crystal  symmetry  system  method  remark  result
BaFe2B2O7  R32, rhombohedral  substitutional nitrogen on the oxygen site (2-fold site), on 1 of 28 sublattice sites  r²SCAN  not the ground state  a-axis length 5.154 Å; cell parameter along the c axis 25.38 Å; average bond length at the dopant site (2 nearest neighbors) 1.756 Å; atomic volume change ΔΩ/Ω0 -0.560 %
Ca3SiO  Imma  Sc substituting for Ca (11-fold site), 4.17% Sc  r²SCAN  -  a-axis length 6.618 Å; b 9.308 Å; cell parameter along the c axis 6.657 Å; average bond length at the dopant site (2 nearest neighbors) 2.166 Å; atomic volume change ΔΩ/Ω0 -1.123 %
PbSn2Te3  Immm, orthorhombic  -  r²SCAN  -  a-axis length 4.543 Å; b 6.426 Å; cell parameter along the c axis 13.65 Å; volumetric mass density 6.898 g/cc; mean NN distance 3.188 Å; shortest interatomic distance d_min 3.178 Å
RbLiBr2  P4/nmm, tetragonal  -  HSE  -  a-axis length 5.080 Å; cell parameter along the c axis 9.764 Å; volumetric mass density 3.324 g/cc; mean NN distance 2.777 Å; shortest interatomic distance d_min 2.487 Å
MnAt2  C2/m, monoclinic  -  r2SCAN+rVV10  -  a-axis length 7.342 Å; b 4.223 Å; cell parameter along the c axis 7.007 Å
Li35CoO36  R-3m, rhombohedral  -  HSE  -  a-axis length 9.365 Å; cell parameter along the c axis 22.89 Å
L10 titanium aluminide  -  substitutional scandium on the aluminum site, on 1 of 16 sublattice sites  r²SCAN  -  a-axis length 2.838 Å; cell parameter along the c axis 4.050 Å; average bond length at the dopant site (12 nearest neighbors) 2.896 Å; atomic volume change ΔΩ/Ω0 1.580 %
BaNi4O8  R-3m, rhombohedral  -  GGA-PBEsol  -  a-axis length 5.659 Å; cell parameter along the c axis 18.55 Å
PdCu7  Fm-3m, cubic  substitutional silver on the palladium site, on 1 of 4 sublattice sites  r²SCAN  -  a-axis length 7.272 Å; average bond length at the dopant site (12 nearest neighbors) 2.587 Å; atomic volume change ΔΩ/Ω0 0.592 %
Cu2ZnSiS4  Pmn21  Nb substituting for Si, 1 in 4  HSE  -  a-axis length 7.448 Å; b 6.498 Å; cell parameter along the c axis 6.184 Å; average bond length at the dopant site (4 nearest neighbors) 2.339 Å; atomic volume change ΔΩ/Ω0 2.067 %
SnGe5Si2  Pmm2, orthorhombic  substitutional indium on the tin site, on 1 of 4 sublattice sites  r²SCAN  -  a-axis length 4.024 Å; b 8.097 Å; cell parameter along the c axis 5.753 Å; average bond length at the dopant site (4 nearest neighbors) 2.577 Å; atomic volume change ΔΩ/Ω0 -0.069 %
MoSn2  I4/mcm, tetragonal  substitutional aluminum on the tin site, on 1 of 16 sublattice sites  r²SCAN  -  a-axis length 6.773 Å; cell parameter along the c axis 5.384 Å; average bond length at the dopant site (15 nearest neighbors) 3.248 Å; atomic volume change ΔΩ/Ω0 -0.918 %